Calculated properties

| formula | symmetry | case | theory | remark | result | experiment |
|---|---|---|---|---|---|---|
| CsTlCl2 | P-3m1 | on the lattice of CsTlBr2 | PBE0@PBE | - | calculated bandgap energy 5.3 eV | - |
| LiNa$_{5}$S$_{6}$ | No. 38 | -0.75% biaxial strain in the (001) plane | PET-OMat-S (machine-learned potential) | - | strain energy 0.382 meV/atom; mean in-plane stress σ$_{∥}$ (positive = tensile) -0.380 GPa | - |
| AlB$_{3}$N$_{3}$P | No. 156 | - | LDA | doubtful: it includes the strain energy of another functional's geometry | heat of formation -1.0 eV/atom | - |
| Al$_{4}$Ba | No. 139 | - | PET-OMat-S (machine-learned potential) | - | V/N 24 Å³ per atom | - |
| ordered Ge$_{2.5}$Si$_{0.5}$N$_{4}$ | No. 216 | -2% biaxial strain in the (001) plane | PBE+D3 | - | calculated minimum vertical band gap 1.831 eV | - |
| carborundum | No. 156 | +1.12% shear strain between [0001] and [1-100] | GFN1-xTB (tight binding) | - | calculated minimum vertical band gap 2.913 eV | unstrained SiC (3C, F-43m): smallest direct gap 6.0 eV (298 K) |
| Bi$_{2}$GeTe$_{4}$ | - | two-dimensional (2D) nanosheet, +3% biaxial strain in its plane | r2SCAN | - | lowest zone-centre optic mode frequency (negative when imaginary) -53.49 1/cm | - |
| Co$_{2}$GeMn | No. 225 | - | PBEsol | - | incompressibility 226 GPa | - |
| Y2OTe2 | P-6m2 | - | SevenNet-0+D3(BJ) (machine-learned potential) | - | heat of formation -2.0 eV/atom | - |
| Au$_{5}$In$_{3}$O$_{4}$ | No. 12 | - | LAK | - | calculated bandgap energy 0.0 eV | - |
| B1 indium mononitride | - | -2.25% biaxial strain in the (001) plane, other dimensions held | PBEsol | - | strain energy 18.84 meV/atom; mean in-plane stress σ$_{∥}$ (positive = tensile) -10.95 GPa | - |
| ordered Hf$_{0.25}$Zr$_{0.5}$Ti$_{0.25}$O$_{2}$ | No. 8 | -3.6% uniaxial strain along [100] | PBEsol | - | strain energy 5.749 meV/atom; uniaxial stress (tension positive) -3.680 GPa | - |